Computed values

Compound	System	Method	Remark	Result
O vacancy with two H inside, in amorphous InGaZnO (cation ratio In:Ga:Zn = 2:1:2)	averaged across sites	HSE06 (relaxed in HSE06)	a learned potential made the glass; not checked against measurements	lowest E_m for one H jump from metal to metal, charge 0 0.55 eV
Al_Zr in W(001)/o-Hf0.5Zr0.5O2/W(001)	in Hf0.5Zr0.5O2 (orthorhombic), d = 8.0 Å from the electrode surface plane at interface 2, site coordinated to 7 O, 7.5×10¹³ defects per cm²	hybrid DFT (HSE06)	one site in one model	equilibrium defect charge state at the electrode's Fermi level -1 e; defect-to-electrode electron transfer (Bader charge analysis) -0.23; nearest-neighbor distance of the Al atom, to O 1.92 Å; aluminum Bader charge 2.59 e
bare β-Si3N4(0001)	band of the C-H stretch of CH3 bonded to N (the 3rd highest in wavenumber of 3 such; one mode per cell) at the reacting site after the step Hf(NEtMe)4 → Hf(NEtMe)3* + NEtMe*, 1.5 nm² cell	DFT-PBEsol	the product may have lower forms	mean internuclear distance r of the bonds taking part in the stretch 1.143 Å
OH-terminated amorphous SiO2 (4.1 OH/nm²)	reaction OH* + EtSH → SEt* + H2O (surface group's replacement), cell cross-section 1.45 nm² parallel to the surface	rev-vdW-DF2//r2SCAN+rVV10	not checked against measurements; one patch of a glass that a learned potential made	transition-state energy relative to the adsorbed state 1.79 eV; transition state energy with respect to the isolated reactants 1.03 eV; ΔE‡_rev (adsorbed products) 0.81 eV